Crystal & Symmetry & System & Theory & Result \\
\hline
CoCu$_2$InPd & P3m1 & on the lattice of CoPdAu2In & DFT (LDA) & net spin moment 0.4 μ_B/atom \\
CuHfTi & P4/mmm & - & r²SCAN+rVV10 & atomic volume 17 A^3/atom \\